DFT results

H2O2 adsorbed on Si(100)-(2×1) with one OH and one H per dimer, all OH on the same side of the row, coverage 0.85 per nm², reacted: split into 2 × OH (on Si), 1 O-O bond opened by HSE06-D3//r2SCAN+rVV10 (remark: not checked against measurements; other products may be lower) → adsorption energy with surface reaction, referenced to the gas-phase molecule (exothermic negative) -5.96 eV
interstitial O2 molecule in amorphous In-Ga-Zn oxide (In:Ga:Zn = 10:1:1), charge -2, as a peroxide ion, with O bonded to In at 2.20 Å, In at 2.23 Å, In at 2.63 Å, and O bonded to Zn at 1.99 Å, In at 2.33 Å by r2SCAN (remark: a learned potential made the glass) → O–O bond length 1.464 angstrom, maximum harmonic wavenumber ν̃_max of the defect atoms, host held fixed 883 cm^-1, mean Bader charge on those oxygen atoms -0.70 e
Ni3Al (Pm-3m), F migration by the interstitial mechanism by PBEsol + harmonic transition-state theory on rescaled r2SCAN geometries and vibrations (remark: not checked against measurements; run without spin, though r2SCAN would give the crystal moments; most of the impurity would be trapped at vacancies, so a measured diffusivity would be lower) → log10 diffusivity (m²/s, T = 100 °C) -11.3, log10 diffusivity (m²/s, T = 400 °C) -9.2, log10 diffusivity (m²/s, T = 800 °C) -8.3, Arrhenius activation energy E_a of diffusion at 400 °C 0.33 eV, common logarithm of the diffusion frequency factor D₀ in m²/s at 400 °C -6.7
hydrogenated amorphous silicon, with 10% H (modelled as H12Si108), reaction Si-Si + HF → Si-F + H-Si of one molecule with one Si-Si bond, lowest found in a search over such bonds by PBE0-D3(BJ) on r2SCAN+rVV10 geometries (remark: barely checked against measurements; a learned potential made the glass; some cells of the glass have a lower form; probably about 0.2 eV too low, to judge by coupled cluster on molecules) → barrier height ΔE‡ relative to the infinitely separated molecule and glass 0.39 eV
cyclo[C(CH3)CH2CH2CH2CH] adsorbed on Ru(0001) by RPBE//rev-vdW-DF2 (remark: the same calculation in rev-vdW-DF2 missed its lab check) → adsorption energy E_ads (negative = bound) 0.22 eV, formation energy with CH4(g) and H2(g) as reference states 6.19 eV
isolated neutral B–Os atom pair, collision: head-on, energy: CM frame, electronic state: lowest found by scalar-relativistic MP2 (remark: not checked against measurements; lacks spin-orbit coupling, which matters here) → closest-approach distance at 1 eV 1.342 angstrom, closest-approach distance at 3 eV 1.298 angstrom, closest-approach distance at 10 eV 1.192 angstrom, closest-approach distance at 30 eV 1.037 angstrom, closest-approach distance at 100 eV 0.818 angstrom, closest-approach distance at 300 eV 0.616 angstrom
bare α-Al2O3(0001), C atom (bonded to 2 H, C and Zn, and to Al of the surface; C-C 1.54 Å, C-Zn 2.18 Å, C-surface Al 2.13 Å) of intact adsorbed ZnEt2, coverage 0.73 per nm² by HSE06 ΔSCF on r2SCAN+rVV10 geometries (remark: its lab check passed, but had no case like this; at best metastable, as a reacted form is lower) → binding energy E_b of the carbon 1s level with respect to the vacuum level of the surface without adsorbates (calibrated to one measured line) 289.73 eV
gaseous Mn(O2CH)2, name: bis(formato)manganese by ωB97X-D3(BJ) → zero-point vibrational energy 1.290 eV